LaRuSbO6 in P312 | HSE06 | cell parameter a: 5.251 Å | c-axis lattice parameter: 5.181 Å | ρ: 6.143 g cm⁻³ | mean NN distance: 2.037 Å | shortest interatomic distance: 1.983 Å
Sb4AsTe7 in P-3m1, trigonal, Si at the As position, 1-in-4 replacement | rVV10 | cell parameter a: 4.418 Å | c-axis lattice parameter: 23.40 Å | average distance from the dopant site to its 6 nearest neighbors: 2.996 Å | atomic volume change ΔΩ/Ω_0: -0.217 %
Y2OsNiGe4 in Pm, monoclinic | r2SCAN | cell parameter a: 4.145 Å | b-axis lattice constant: 4.236 Å | c-axis lattice parameter: 8.703 Å | ρ: 8.020 g cm⁻³ | mean NN distance: 2.535 Å | average distance between Ge and its 3 nearest neighbours: 2.434 Å
Hf2Ta4C5 in C2/m, Si substituting for C (next to 6 Hf), 1 in 15 | r2SCAN | cell parameter a: 6.114 Å | b-axis lattice constant: 3.501 Å | c-axis lattice parameter: 14.18 Å | average distance from the dopant site to its 6 nearest neighbors: 2.557 Å | atomic volume change ΔΩ/Ω_0: 2.829 %
Sr2Ir3AuGa4 in C222, orthorhombic, Ge at the Ga position (site 1 of 3), 1-in-12 replacement | r2SCAN | cell parameter a: 6.249 Å | b-axis lattice constant: 6.053 Å | c-axis lattice parameter: 10.30 Å | average distance from the dopant site to its 4 nearest neighbors: 2.489 Å | atomic volume change ΔΩ/Ω_0: 0.240 %
zinc-blende InAs in F-43m, cubic, P at the In position, 1-in-16 replacement | r2SCAN | cell parameter a: 6.100 Å | average distance from the dopant site to its 4 nearest neighbors: 2.539 Å | atomic volume change ΔΩ/Ω_0: -0.380 %
CaHg, slab model of the (110) surface, ca. 10 Å thick | PBEsol | cell parameter a: 3.718 Å | b-axis lattice constant: 5.259 Å | mean NN distance: 3.168 Å | z_max − z_min of the atomic positions: 8.020 Å
InGa4AsSb4 in Cm, monoclinic | r2SCAN | cell parameter a: 14.33 Å | b-axis lattice constant: 4.333 Å | c-axis lattice parameter: 10.62 Å
HfTi4NbN6 in P4/mmm | PBEsol | cell parameter a: 3.044 Å | c-axis lattice parameter: 12.86 Å
TiCoGe in P31m, trigonal, Bi at the Co position, 1-in-9 replacement | PBEsol | cell parameter a: 6.219 Å | c-axis lattice parameter: 3.671 Å | average distance from the dopant site to its 12 nearest neighbors: 2.836 Å | atomic volume change ΔΩ/Ω_0: 4.868 %
Te4O9 in R-3, Ir substituting for Te (6-fold site), 1 in 16 | r²SCAN+rVV10 | cell parameter a: 9.333 Å | c-axis lattice parameter: 14.37 Å | average distance from the dopant site to its 6 nearest neighbors: 1.922 Å | atomic volume change ΔΩ/Ω_0: -0.529 %
In2Ga2PAs3 in Pm | r2SCAN | cell parameter a: 5.816 Å | b-axis lattice constant: 4.112 Å | c-axis lattice parameter: 8.285 Å | angle between the a and c axes of the conventional cell: 90.09 degrees
HgZn3O4 in Pmn2_1, orthorhombic, F at the O position (site 2 of 3), 1-in-16 replacement | r2SCAN | cell parameter a: 6.723 Å | b-axis lattice constant: 5.793 Å | c-axis lattice parameter: 5.438 Å | average distance from the dopant site to its 3 nearest neighbors: 2.133 Å | atomic volume change ΔΩ/Ω_0: 1.459 %
Mo2GaC MAX phase in P6_3/mmc, hexagonal, In at the Mo position, 1-in-16 replacement | r2SCAN | cell parameter a: 3.067 Å | c-axis lattice parameter: 13.23 Å | average distance from the dopant site to its 3 nearest neighbors: 2.450 Å | atomic volume change ΔΩ/Ω_0: 1.766 %
Mg2InBi in Pmmn, orthorhombic | PBEsol | cell parameter a: 5.323 Å | b-axis lattice constant: 7.012 Å | c-axis lattice parameter: 5.303 Å | ρ: 6.248 g cm⁻³ | mean NN distance: 3.149 Å | shortest interatomic distance: 3.138 Å
W2Se3Te in P1, triclinic | r²SCAN+D3(BJ) | cell parameter a: 3.355 Å | b-axis lattice constant: 5.802 Å | c-axis lattice parameter: 13.84 Å
SrRh4Si3 in P4/mmm | r2SCAN | cell parameter a: 4.051 Å | c-axis lattice parameter: 8.092 Å
Sn2Te5 in C2/m, monoclinic | HSE06 | cell parameter a: 14.69 Å | b-axis lattice constant: 4.297 Å | c-axis lattice parameter: 9.819 Å | ρ: 5.668 g cm⁻³ | mean NN distance: 2.852 Å | angle between the a and c axes of the conventional cell: 124.2 degrees
Cd5Zn2Te7 in R3m, rhombohedral, Se at the Te position (site 5 of 7), 1-in-21 replacement | r2SCAN | cell parameter a: 4.527 Å | c-axis lattice parameter: 78.06 Å | average distance from the dopant site to its 4 nearest neighbors: 2.672 Å | atomic volume change ΔΩ/Ω_0: -0.944 %
Zn4SSe3 in P-4m2, tetragonal, Te at the Se position (site 2 of 2), 1-in-12 replacement | r2SCAN | cell parameter a: 3.982 Å | c-axis lattice parameter: 11.22 Å | average distance from the dopant site to its 4 nearest neighbors: 2.582 Å | atomic volume change ΔΩ/Ω_0: 1.522 %
ZrS3 in P2_1/m, monoclinic, C at the S position (site 1 of 3), 1-in-24 replacement | r²SCAN+rVV10 | cell parameter a: 5.122 Å | b-axis lattice constant: 3.673 Å | c-axis lattice parameter: 8.990 Å | mean dopant–nearest-neighbour distance: 1.681 Å | atomic volume change ΔΩ/Ω_0: 0.196 %
LaRh2Si2N in I4/mmm, tetragonal, P at the N position, 1-in-5 replacement | r2SCAN | cell parameter a: 4.050 Å | c-axis lattice parameter: 12.03 Å | average distance from the dopant site to its 2 nearest neighbors: 2.218 Å | atomic volume change ΔΩ/Ω_0: 3.693 %
TiFeIrGa in F-43m | r2SCAN | cell parameter a: 5.956 Å
Y2Ru3Co in R-3m, rhombohedral | r2SCAN | cell parameter a: 5.273 Å | c-axis lattice parameter: 12.83 Å
perovskite SrHfS3 in Pnma, orthorhombic, Sc at the Sr position, 1-in-8 replacement | r2SCAN | cell parameter a: 7.068 Å | b-axis lattice constant: 9.681 Å | c-axis lattice parameter: 6.671 Å | average distance from the dopant site to its 8 nearest neighbors: 2.916 Å | atomic volume change ΔΩ/Ω_0: -2.007 %
CdHg2Zn3Te6 in Pmm2, orthorhombic | r2SCAN | cell parameter a: 4.469 Å | b-axis lattice constant: 4.473 Å | c-axis lattice parameter: 19.12 Å | ρ: 6.408 g cm⁻³ | mean NN distance: 2.719 Å | average distance between Te and its 4 nearest neighbours: 2.748 Å
Y2ScGa9 in P4/mmm, Lu substituting for Y, 1 in 4 | PBEsol | cell parameter a: 4.140 Å | c-axis lattice parameter: 12.46 Å | average distance from the dopant site to its 12 nearest neighbors: 2.936 Å | atomic volume change ΔΩ/Ω_0: -0.946 %
tialite (Al2TiO5), Ta at the Ti position, 1-in-6 replacement | r2SCAN | cell parameter a: 3.599 Å | b-axis lattice constant: 9.379 Å | c-axis lattice parameter: 9.739 Å | average distance from the dopant site to its 6 nearest neighbors: 1.986 Å | atomic volume change ΔΩ/Ω_0: 1.237 %
NbB2 in P6_3/mmc, hexagonal | r2SCAN | cell parameter a: 3.053 Å | c-axis lattice parameter: 14.67 Å | ρ: 6.422 g cm⁻³ | mean NN distance: 1.960 Å | average distance between B and its 3 nearest neighbours: 1.807 Å; vs expt.: NbB2 (hexagonal, P6/mmm): density = 6.98 g/cm³
YSc3In2N6 in C2, monoclinic, Hg at the In position (site 1 of 2), with 16.7% mercury | r2SCAN | cell parameter a: 5.660 Å | b-axis lattice constant: 9.939 Å | c-axis lattice parameter: 5.609 Å | average distance from the dopant site to its 6 nearest neighbors: 2.425 Å | atomic volume change ΔΩ/Ω_0: 0.579 %
Al2B3P4As in R3m, rhombohedral | r2SCAN | cell parameter a: 3.496 Å | c-axis lattice parameter: 43.89 Å
Pd5In6 in C2/m, monoclinic, Ag at the Pd position (site 3 of 3), 1-in-15 replacement | r2SCAN | cell parameter a: 8.015 Å | b-axis lattice constant: 13.60 Å | c-axis lattice parameter: 4.581 Å | average distance from the dopant site to its 14 nearest neighbors: 3.027 Å | atomic volume change ΔΩ/Ω_0: 0.608 %